Relaxed structures from a DFT study of Ni on Ge's site at the 90° Shockley partial in Ge (Fd-3m)

They can include metastable forms and reference structures, such as a clean host or a free molecule. Learned potentials proposed many of the starting structures, and made any amorphous part.

The defect in the dipole's cell (Ge575Ni), relaxed in r2SCAN:
576
Lattice="19.6666 -19.7399 -0.006 21.9507 19.7399 -0.0039 0 0 16.0607" pbc="T T T"
Ge 17.186 -13.555 0.045
Ge 24.104 -13.555 0.041
Ge 19.497 -12.733 0.036
Ge 26.37 -12.684 0.032
Ge 12.457 -10.279 0.031
Ge 19.464 -10.271 -0.005
Ge 14.795 -9.444 -0.002
Ge 10.13 -6.04 0.049
Ge 32.08 6.049 0.036
Ge 34.41 6.957 0.043
Ge 27.421 9.438 0.002
Ge 22.746 10.28 -0.006
Ge 29.755 10.287 0.03
Ge 15.829 12.709 0.034
Ge 22.709 12.743 0.036
Ge 18.099 13.572 0.038
Ge 25.022 13.563 0.047
Ge 21.934 -16.854 0.098
Ge 17.29 -16.017 0.085
Ge 7.798 -6.947 0.053
Ge 10.119 -3.516 0.071
Ge 33.182 -3.006 0.085
Ge 5.272 -2.869 0.113
Ge 36.935 2.882 0.095
Ge 9.038 3.031 0.117
Ge 32.087 3.528 0.051
Ge 4.537 3.73 0.101
Ge 17.994 16.025 0.092
Ge 24.917 16.027 0.091
Ge 20.266 16.866 0.098
Ge 39.62 -0.412 0.183
Ge 2.578 0.423 0.197
Ge 37.264 0.421 0.24
Ge 4.934 -0.408 0.267
Ge 32.744 -0.625 0.448
Ge 9.484 0.652 0.549
Ge 30.456 -0.455 1.502
Ge 11.863 0.671 1.493
Ge 16.456 -0.41 1.767
Ge 18.821 0.415 1.833
Ge 29.772 -10.218 1.941
Ge 32.073 -7.064 1.937
Ge 25.235 -6.97 1.948
Ge 20.67 -6.159 1.948
Ge 27.536 -6.154 1.929
Ge 20.788 -3.696 1.909
Ge 27.612 -3.7 1.897
Ge 13.731 -3.625 1.901
Ge 16.136 -2.859 1.895
Ge 23.127 -2.858 1.906
Ge 29.9 -2.893 1.906
Ge 23.5 -0.415 1.873
Ge 25.923 0.39 1.867
Ge 19.109 2.868 1.893
Ge 26.116 2.851 1.903
Ge 12.308 3.052 1.867
Ge 28.522 3.564 1.926
Ge 21.444 3.705 1.906
Ge 14.62 3.761 1.88
Ge 14.678 6.202 1.922
Ge 21.549 6.168 1.944
Ge 16.98 7.002 1.944
Ge 10.118 7.104 1.941
Ge 12.423 10.254 1.945
Ge 15.996 -12.741 2.046
Ge 22.956 -12.727 2.042
Ge 15.972 -10.267 2.01
Ge 22.919 -10.268 1.997
Ge 18.302 -9.45 1.997
Ge 11.29 -9.422 2.04
Ge 25.211 -9.421 1.986
Ge 18.338 -6.983 1.956
Ge 11.304 -6.911 2.043
Ge 34.347 -6.227 2.041
Ge 13.663 -6.111 1.96
Ge 28.569 6.078 1.968
Ge 7.848 6.26 2.05
Ge 30.912 6.914 2.037
Ge 23.881 6.988 1.955
Ge 16.998 9.448 1.985
Ge 30.922 9.427 2.036
Ge 23.91 9.456 1.995
Ge 19.29 10.287 1.995
Ge 26.241 10.27 2.008
Ge 19.249 12.744 2.039
Ge 26.214 12.748 2.047
Ge 21.543 13.571 2.049
Ge 18.476 -16.845 2.103
Ge 20.769 -16.016 2.097
Ge 13.672 -13.583 2.06
Ge 20.662 -13.558 2.051
Ge 6.587 -6.147 2.066
Ge 34.276 -3.793 2.101
Ge 6.506 -3.669 2.107
Ge 36.508 -2.882 2.105
Ge 8.825 -2.767 2.119
Ge 33.382 2.786 2.098
Ge 5.686 2.897 2.119
Ge 35.7 3.682 2.085
Ge 7.908 3.827 2.113
Ge 21.432 16.028 2.096
Ge 23.725 16.856 2.106
Ge 1.463 -0.418 2.199
Ge 40.73 0.429 2.187
Ge 36.155 -0.431 2.273
Ge 6.046 0.444 2.299
Ge 33.768 0.338 2.419
Ge 8.428 -0.323 2.486
Ni 29.353 0.222 3.446
Ge 12.932 -0.308 3.575
Ge 15.332 0.429 3.748
Ge 19.945 -0.419 3.843
Ge 22.307 0.421 3.848
Ge 28.62 -7.019 3.937
Ge 30.926 -6.3 3.934
Ge 30.911 -3.887 3.901
Ge 17.285 -3.694 3.909
Ge 24.224 -3.694 3.918
Ge 19.648 -2.872 3.909
Ge 26.534 -2.854 3.904
Ge 12.559 -2.759 3.899
Ge 27.145 -0.438 3.883
Ge 29.717 2.52 3.86
Ge 15.673 2.877 3.878
Ge 22.584 2.877 3.906
Ge 17.993 3.698 3.903
Ge 24.95 3.689 3.909
Ge 11.257 3.935 3.899
Ge 18.094 6.158 3.945
Ge 11.261 6.338 3.936
Ge 13.574 7.045 3.933
Ge 26.369 -12.688 4.046
Ge 12.456 -10.281 4.046
Ge 19.461 -10.274 4.01
Ge 26.335 -10.252 3.998
Ge 14.794 -9.446 4.013
Ge 21.772 -9.448 4.001
Ge 28.624 -9.441 3.951
Ge 14.825 -6.96 3.972
Ge 21.804 -6.987 3.961
Ge 17.179 -6.161 3.958
Ge 24.114 -6.151 3.955
Ge 25.038 6.158 3.954
Ge 20.406 6.994 3.955
Ge 27.394 6.951 3.963
Ge 27.42 9.443 4.008
Ge 13.574 9.467 3.951
Ge 20.434 9.455 3.996
Ge 15.865 10.274 3.996
Ge 22.746 10.28 4.007
Ge 29.755 10.286 4.043
Ge 15.828 12.709 4.043
Ge 22.71 12.743 4.05
Ge 21.933 -16.855 4.113
Ge 17.282 -16.019 4.102
Ge 17.182 -13.557 4.06
Ge 24.102 -13.557 4.056
Ge 19.494 -12.737 4.052
Ge 7.799 -6.947 4.068
Ge 10.131 -6.041 4.064
Ge 10.119 -3.517 4.086
Ge 33.123 -2.976 4.109
Ge 5.273 -2.869 4.128
Ge 36.924 2.882 4.112
Ge 9.039 3.031 4.132
Ge 32.07 3.514 4.06
Ge 4.537 3.728 4.116
Ge 32.081 6.041 4.052
Ge 34.409 6.953 4.058
Ge 18.098 13.571 4.052
Ge 25.023 13.563 4.06
Ge 17.994 16.025 4.104
Ge 24.917 16.027 4.105
Ge 20.265 16.866 4.111
Ge 39.611 -0.413 4.2
Ge 2.579 0.423 4.213
Ge 4.935 -0.408 4.282
Ge 37.251 0.421 4.262
Ge 32.56 -0.589 4.44
Ge 9.486 0.652 4.565
Ge 30.085 -0.577 5.419
Ge 11.865 0.671 5.508
Ge 16.455 -0.409 5.781
Ge 18.82 0.414 5.844
Ge 25.772 0.388 5.771
Ge 28.523 3.567 5.832
Ge 32.077 -7.075 5.944
Ge 27.569 -3.769 5.905
Ge 20.772 -3.702 5.924
Ge 13.73 -3.625 5.915
Ge 29.86 -3.006 5.894
Ge 16.134 -2.859 5.91
Ge 23.103 -2.863 5.915
Ge 23.408 -0.414 5.854
Ge 26.105 2.841 5.902
Ge 19.107 2.867 5.906
Ge 12.309 3.052 5.881
Ge 21.442 3.705 5.914
Ge 14.621 3.761 5.894
Ge 28.56 6.077 5.949
Ge 14.678 6.202 5.935
Ge 15.968 -10.272 6.025
Ge 22.911 -10.28 6.014
Ge 29.772 -10.22 5.956
Ge 18.297 -9.454 6.013
Ge 25.202 -9.441 6.004
Ge 18.331 -6.988 5.971
Ge 25.218 -6.997 5.967
Ge 20.661 -6.164 5.963
Ge 27.517 -6.205 5.95
Ge 34.344 -6.225 6.043
Ge 13.662 -6.112 5.975
Ge 21.548 6.168 5.957
Ge 30.906 6.91 6.044
Ge 16.98 7.002 5.957
Ge 23.88 6.989 5.964
Ge 10.118 7.103 5.955
Ge 16.998 9.448 5.997
Ge 23.909 9.456 6.008
Ge 12.426 10.246 5.957
Ge 19.29 10.287 6.008
Ge 26.239 10.271 6.019
Ge 18.474 -16.848 6.117
Ge 20.766 -16.02 6.112
Ge 13.665 -13.586 6.076
Ge 20.658 -13.563 6.066
Ge 15.991 -12.746 6.063
Ge 22.952 -12.735 6.058
Ge 11.288 -9.424 6.055
Ge 11.303 -6.912 6.059
Ge 6.587 -6.147 6.081
Ge 34.273 -3.788 6.096
Ge 6.506 -3.67 6.121
Ge 36.505 -2.882 6.111
Ge 8.825 -2.767 6.133
Ge 33.363 2.79 6.103
Ge 5.686 2.897 6.135
Ge 35.689 3.678 6.107
Ge 7.909 3.826 6.128
Ge 7.848 6.258 6.066
Ge 30.919 9.425 6.051
Ge 19.248 12.743 6.052
Ge 26.214 12.748 6.06
Ge 21.543 13.57 6.063
Ge 21.432 16.027 6.109
Ge 23.725 16.856 6.12
Ge 1.463 -0.419 6.213
Ge 40.729 0.427 6.2
Ge 36.087 -0.439 6.262
Ge 6.048 0.444 6.314
Ge 33.665 0.328 6.416
Ge 8.43 -0.323 6.501
Ge 12.933 -0.307 7.591
Ge 29.203 0.326 7.603
Ge 26.826 -0.414 7.798
Ge 15.332 0.431 7.765
Ge 30.937 -6.313 7.94
Ge 30.937 -3.906 7.91
Ge 17.281 -3.695 7.926
Ge 24.21 -3.693 7.928
Ge 19.641 -2.873 7.926
Ge 26.524 -2.868 7.904
Ge 12.559 -2.758 7.915
Ge 19.932 -0.418 7.863
Ge 22.285 0.425 7.864
Ge 29.628 2.773 7.894
Ge 15.672 2.879 7.894
Ge 22.575 2.879 7.918
Ge 17.993 3.698 7.917
Ge 24.94 3.694 7.908
Ge 11.259 3.935 7.914
Ge 13.575 7.042 7.949
Ge 19.459 -10.276 8.026
Ge 26.336 -10.257 8.015
Ge 14.792 -9.448 8.028
Ge 21.769 -9.449 8.016
Ge 28.628 -9.448 7.97
Ge 14.823 -6.962 7.987
Ge 21.799 -6.989 7.976
Ge 28.628 -7.03 7.957
Ge 17.176 -6.163 7.973
Ge 24.107 -6.151 7.968
Ge 18.093 6.158 7.959
Ge 25.036 6.162 7.964
Ge 11.261 6.337 7.951
Ge 27.392 6.948 7.964
Ge 20.405 6.993 7.969
Ge 27.418 9.441 8.016
Ge 13.575 9.463 7.966
Ge 20.433 9.455 8.01
Ge 15.865 10.275 8.007
Ge 22.745 10.28 8.02
Ge 21.933 -16.857 8.128
Ge 17.282 -16.022 8.116
Ge 17.18 -13.56 8.076
Ge 24.103 -13.56 8.072
Ge 19.492 -12.738 8.067
Ge 26.37 -12.691 8.063
Ge 12.453 -10.282 8.063
Ge 7.798 -6.947 8.082
Ge 10.13 -6.041 8.079
Ge 10.119 -3.517 8.101
Ge 33.16 -3.009 8.131
Ge 5.273 -2.87 8.142
Ge 36.924 2.88 8.123
Ge 9.04 3.03 8.148
Ge 32.074 3.521 8.082
Ge 4.537 3.727 8.132
Ge 32.072 6.045 8.069
Ge 34.404 6.952 8.074
Ge 29.753 10.286 8.057
Ge 15.827 12.711 8.051
Ge 22.709 12.743 8.064
Ge 18.097 13.572 8.065
Ge 25.022 13.563 8.073
Ge 17.992 16.026 8.115
Ge 24.917 16.026 8.118
Ge 20.263 16.865 8.122
Ge 39.593 -0.415 8.2
Ge 2.58 0.421 8.226
Ge 37.222 0.414 8.249
Ge 4.936 -0.409 8.296
Ge 32.697 -0.631 8.541
Ge 9.488 0.651 8.581
Ge 30.332 -0.663 9.489
Ge 11.868 0.67 9.526
Ge 16.452 -0.41 9.8
Ge 25.736 0.425 9.832
Ge 20.772 -3.7 9.939
Ge 27.581 -3.746 9.915
Ge 13.73 -3.625 9.932
Ge 29.892 -3.036 9.899
Ge 16.133 -2.859 9.927
Ge 23.102 -2.858 9.932
Ge 23.386 -0.405 9.876
Ge 18.814 0.417 9.865
Ge 19.105 2.869 9.922
Ge 26.073 2.874 9.923
Ge 12.309 3.053 9.898
Ge 28.474 3.644 9.917
Ge 21.44 3.707 9.93
Ge 14.622 3.763 9.912
Ge 15.969 -10.27 10.04
Ge 22.914 -10.277 10.028
Ge 29.775 -10.226 9.974
Ge 18.298 -9.453 10.028
Ge 25.205 -9.434 10.018
Ge 32.083 -7.079 9.961
Ge 18.332 -6.987 9.986
Ge 25.225 -6.99 9.978
Ge 20.661 -6.162 9.979
Ge 27.525 -6.185 9.957
Ge 13.662 -6.111 9.99
Ge 28.543 6.126 9.981
Ge 14.677 6.206 9.955
Ge 21.546 6.169 9.972
Ge 16.981 7.001 9.973
Ge 23.878 6.991 9.979
Ge 10.12 7.1 9.972
Ge 16.997 9.447 10.011
Ge 23.908 9.457 10.022
Ge 12.428 10.244 9.973
Ge 19.29 10.285 10.024
Ge 26.239 10.271 10.031
Ge 18.475 -16.848 10.13
Ge 20.767 -16.019 10.126
Ge 13.668 -13.584 10.091
Ge 20.66 -13.562 10.081
Ge 15.993 -12.743 10.077
Ge 22.953 -12.733 10.073
Ge 11.288 -9.42 10.071
Ge 11.303 -6.91 10.075
Ge 34.356 -6.241 10.064
Ge 6.586 -6.147 10.096
Ge 34.296 -3.811 10.121
Ge 6.505 -3.67 10.136
Ge 36.517 -2.882 10.131
Ge 8.825 -2.767 10.149
Ge 33.379 2.784 10.125
Ge 5.686 2.895 10.15
Ge 35.699 3.681 10.119
Ge 7.909 3.824 10.144
Ge 7.849 6.256 10.082
Ge 30.903 6.922 10.064
Ge 30.919 9.431 10.067
Ge 19.247 12.742 10.067
Ge 26.213 12.747 10.073
Ge 21.542 13.569 10.077
Ge 21.431 16.026 10.123
Ge 23.724 16.853 10.133
Ge 1.458 -0.422 10.22
Ge 40.722 0.426 10.201
Ge 36.148 -0.43 10.301
Ge 6.046 0.443 10.329
Ge 8.428 -0.324 10.516
Ge 33.769 0.34 10.472
Ge 12.937 -0.308 11.611
Ge 29.273 0.33 11.568
Ge 26.882 -0.414 11.795
Ge 15.338 0.43 11.786
Ge 30.954 -3.917 11.926
Ge 17.283 -3.694 11.942
Ge 24.22 -3.686 11.94
Ge 19.643 -2.871 11.943
Ge 26.537 -2.861 11.916
Ge 12.561 -2.757 11.931
Ge 19.931 -0.417 11.884
Ge 22.282 0.429 11.893
Ge 29.649 2.776 11.908
Ge 15.675 2.878 11.911
Ge 22.568 2.884 11.938
Ge 17.995 3.699 11.936
Ge 24.927 3.707 11.94
Ge 11.258 3.935 11.931
Ge 19.462 -10.272 12.04
Ge 26.337 -10.255 12.029
Ge 14.794 -9.445 12.044
Ge 21.773 -9.445 12.03
Ge 28.626 -9.442 11.982
Ge 14.824 -6.961 12.003
Ge 21.805 -6.984 11.99
Ge 28.628 -7.024 11.967
Ge 30.942 -6.318 11.961
Ge 17.178 -6.161 11.989
Ge 24.115 -6.145 11.98
Ge 18.094 6.159 11.977
Ge 25.03 6.173 11.985
Ge 11.261 6.338 11.969
Ge 20.408 6.992 11.988
Ge 27.382 6.977 11.994
Ge 13.573 7.05 11.969
Ge 13.572 9.475 11.99
Ge 20.434 9.454 12.028
Ge 27.413 9.458 12.038
Ge 15.869 10.268 12.026
Ge 22.747 10.277 12.038
Ge 21.933 -16.856 12.142
Ge 17.289 -16.017 12.13
Ge 17.185 -13.555 12.09
Ge 24.103 -13.559 12.086
Ge 19.496 -12.734 12.082
Ge 26.369 -12.689 12.077
Ge 12.455 -10.28 12.077
Ge 7.799 -6.944 12.099
Ge 10.131 -6.038 12.095
Ge 10.12 -3.515 12.118
Ge 33.175 -3.016 12.142
Ge 36.933 2.883 12.14
Ge 32.09 3.531 12.098
Ge 4.536 3.727 12.145
Ge 32.076 6.053 12.083
Ge 34.409 6.956 12.089
Ge 29.753 10.292 12.074
Ge 15.834 12.699 12.071
Ge 22.709 12.741 12.08
Ge 18.101 13.57 12.082
Ge 25.022 13.558 12.09
Ge 18 16.023 12.134
Ge 24.916 16.023 12.135
Ge 20.27 16.865 12.14
Ge 5.271 -2.871 12.158
Ge 39.625 -0.412 12.222
Ge 2.573 0.421 12.237
Ge 9.039 3.03 12.164
Ge 4.931 -0.41 12.309
Ge 37.276 0.423 12.277
Ge 32.727 -0.636 12.549
Ge 9.486 0.651 12.596
Ge 30.355 -0.648 13.481
Ge 11.864 0.67 13.54
Ge 16.463 -0.41 13.822
Ge 25.785 0.425 13.841
Ge 27.593 -3.737 13.929
Ge 13.732 -3.624 13.947
Ge 29.903 -3.018 13.904
Ge 16.137 -2.858 13.944
Ge 23.116 -2.854 13.947
Ge 23.421 -0.403 13.888
Ge 18.831 0.415 13.894
Ge 19.107 2.869 13.942
Ge 26.085 2.876 13.936
Ge 12.309 3.052 13.913
Ge 28.483 3.646 13.926
Ge 14.621 3.762 13.926
Ge 22.917 -10.273 14.042
Ge 29.772 -10.217 13.989
Ge 18.301 -9.449 14.043
Ge 25.207 -9.429 14.031
Ge 32.076 -7.056 13.994
Ge 18.337 -6.984 14.001
Ge 25.23 -6.984 13.992
Ge 20.667 -6.158 13.993
Ge 27.529 -6.177 13.968
Ge 13.664 -6.11 14.006
Ge 20.782 -3.696 13.953
Ge 21.442 3.703 13.957
Ge 28.548 6.126 13.992
Ge 14.678 6.204 13.969
Ge 21.548 6.167 13.994
Ge 16.981 7.003 13.991
Ge 23.881 6.987 14.005
Ge 10.118 7.106 13.988
Ge 16.998 9.449 14.031
Ge 23.91 9.455 14.044
Ge 12.422 10.261 14.001
Ge 19.291 10.286 14.041
Ge 18.479 -16.846 14.147
Ge 20.77 -16.017 14.141
Ge 13.673 -13.58 14.106
Ge 20.662 -13.56 14.096
Ge 15.997 -12.74 14.092
Ge 22.955 -12.73 14.087
Ge 15.972 -10.267 14.055
Ge 11.289 -9.419 14.086
Ge 11.304 -6.909 14.089
Ge 34.36 -6.245 14.079
Ge 6.586 -6.146 14.112
Ge 34.301 -3.82 14.135
Ge 36.52 -2.882 14.144
Ge 33.387 2.787 14.142
Ge 35.704 3.686 14.134
Ge 7.848 6.259 14.097
Ge 30.907 6.923 14.08
Ge 30.921 9.432 14.081
Ge 26.24 10.268 14.058
Ge 19.249 12.742 14.085
Ge 26.213 12.746 14.096
Ge 21.543 13.57 14.095
Ge 21.432 16.027 14.142
Ge 6.504 -3.67 14.152
Ge 8.824 -2.767 14.164
Ge 1.466 -0.42 14.243
Ge 40.734 0.429 14.228
Ge 5.685 2.897 14.165
Ge 7.907 3.827 14.159
Ge 23.725 16.854 14.152
Ge 36.173 -0.428 14.304
Ge 6.043 0.443 14.342
Ge 8.426 -0.324 14.531
Ge 33.807 0.346 14.469
Ge 12.931 -0.308 15.623
Ge 29.332 0.317 15.571
Ge 26.931 -0.409 15.817
Ge 15.331 0.43 15.797
Ge 26.553 -2.852 15.933
Ge 12.559 -2.758 15.946
Ge 19.969 -0.419 15.91
Ge 22.344 0.42 15.927
Ge 29.648 2.775 15.915
Ge 15.673 2.878 15.925
Ge 11.257 3.935 15.945
Ge 26.338 -10.247 16.044
Ge 21.775 -9.442 16.045
Ge 28.627 -9.432 15.999
Ge 14.827 -6.959 16.018
Ge 21.809 -6.981 16.005
Ge 28.628 -7.008 15.985
Ge 30.928 -6.267 15.995
Ge 17.182 -6.16 16.004
Ge 24.119 -6.139 15.994
Ge 30.936 -3.845 15.966
Ge 17.289 -3.693 15.957
Ge 24.233 -3.681 15.956
Ge 19.653 -2.87 15.959
Ge 22.585 2.877 15.96
Ge 17.993 3.699 15.951
Ge 24.948 3.686 15.967
Ge 18.094 6.159 15.992
Ge 25.041 6.157 16.008
Ge 11.261 6.338 15.982
Ge 27.398 6.943 16.024
Ge 13.574 7.046 15.981
Ge 20.406 6.994 16.004
Ge 13.574 9.469 16.002
Ge 20.434 9.455 16.043
Ge 15.867 10.274 16.045
